crystal & case & functional & remark & result \\
\hline
α-cristobalite SiO2(101) slab bearing 4.9 single silanols (≡Si-OH) per square nanometer of surface & band of the skeletal bend at CH bonded to two C and Ir (mixed with the antisymmetric Ir-C stretch of CH bonded to two C and Ir; the 2nd highest in wavenumber of 4 such; 2 modes per cell) at the reacting site after the step O-H* + Ir(MeCp)(chd) → O-Ir(chd)* + MeCpH (chd = 1,3-cyclohexadiene), 1.6 nm² surface cell & r2SCAN+rVV10 & such values missed their lab check in r2SCAN+rVV10; the product may have lower forms; less sure, as it couples to atoms that were held & harmonic wavenumber (intensity-weighted mean) 620 cm-1; harmonic wavenumber with D in place of H 572 cm-1 \\
β-Si3N4(0001) with 6.0 NH2 and 6.0 NH per nm² & band of the N-H stretch of weakly hydrogen-bonded NH bonded to Ru and Si (one mode per cell) at the reacting site after the step N-H* + Ru(EtCp)(dmpd) → N-Ru(EtCp)* + Hdmpd (dmpd = 2,4-dimethylpentadienyl), 1.5 nm² cell & DFT (PBEsol) & such values missed their lab check in r2SCAN+rVV10; the product may have lower forms & harmonic wavenumber 3424 cm-1 \\